Computed values

With r²SCAN, we obtain for the (10-11) surface of D024 TiPd3 (space group P63/mmc) a surface formation energy of 2.0 J/m^2. With r²SCAN, we obtain for the (101) surface plane of Co₄Fe₇Ga (space group P1̄, #2) a surface formation energy of 2.4 J/m^2. With r²SCAN, we obtain for the (202̄1) surface plane of BFe₃Mn₃PSi (space group P6̄, #174) a surface formation energy of 2.0 J/m^2. With r²SCAN, we obtain for the (011) surface plane of B₂C₄Mn₂₃ (space group Imm2, #44) a surface formation energy of 1.8 J/m^2. Calculations on the (111) surface of KBiO(SO4) (space group P-1) with r²SCAN yield a surface formation energy of 0.3 J/m^2. With r2SCAN+rVV10, we obtain for the (101) surface of Ba4GeTe2 (space group I-42d) a surface formation energy of 0.6 J/m^2. With r²SCAN, we obtain for the (001) surface plane of La₆O₆Se₃Te₂Zn₂ (space group Imm2, #44) a surface formation energy of 0.7 J/m^2. With r2SCAN+rVV10, we obtain for the (001) surface plane of Cs₃P₂Ru₄Si₂Y (space group P4/nmm, #129) (alternative termination) a surface formation energy of 0.1 J/m^2. With r²SCAN, we obtain for the (101̄0) surface plane of AlBiO₆SrTi (space group R3, #146) a surface formation energy of 1.3 J/m^2. With r²SCAN, we obtain for the (201) surface plane of LiNaO (space group Pnma, #62) a surface formation energy of 0.6 J/m^2. With r²SCAN, we obtain for the (111̄) surface plane of HgInKRb₂S₃Te (space group P2₁/c, #14) a surface formation energy of 0.2 J/m^2. Calculations on the (101) surface plane of orthorhombic GeNi₂ (NM calculation) with r²SCAN yield a surface formation energy of 1.5 J/m^2. With r²SCAN, we obtain for the (101̄2) surface plane of Ca₂O₃Zr (space group P6₃/mmc, #194) a surface formation energy of 1.2 J/m^2. With r²SCAN, we obtain for the (31-2) surface of η2-CuAl (space group C2/m) a surface formation energy of 1.4 J/m^2. Calculations on the (101̄7) surface plane of KS₂Tb (space group R3̄m, #166) with r²SCAN yield a surface formation energy of 0.5 J/m^2. With r²SCAN, we obtain for the (011̄5) surface plane of HoOs₃ReSc (space group R3m, #160) a surface formation energy of 2.5 J/m^2. Calculations on the (210) surface of MgZnSnIrSbO8 (space group P212121) with r²SCAN (remark: perhaps lowered by a distortion) yield a surface formation energy of 1.2 J/m^2. With r²SCAN, we obtain for the (011̄8) surface plane of C₄Hf₃Sc (space group R3̄m, #166) a surface formation energy of 1.8 J/m^2. Calculations on the (001) surface of BaLa2Fe2O7 (space group P42/mnm) (another cut) with r2SCAN+U yield a surface formation energy of 1.1 J/m^2. Calculations on the (100) surface plane of CaCdO₈W₂ (space group I4̄, #82) with r²SCAN yield a surface formation energy of 1.0 J/m^2. Calculations on the (100) surface of Hf11N15 (space group C2/m) with r²SCAN yield a surface formation energy of 1.4 J/m^2. With r2SCAN+rVV10, we obtain for the (001) surface plane of AgCdHgTe₃ (space group C2/m, #12) a surface formation energy of 0.2 J/m^2. Calculations on the (100) surface plane of ordered Na₀.₈₇₅Li₀.₁₂₅ (space group Fm3̄m, #225) with r²SCAN yield a surface formation energy of 0.2 J/m^2. With r²SCAN, we obtain for the (111) surface plane of BLaLiPd₆ (space group F4̄3m, #216) a surface formation energy of 1.2 J/m^2.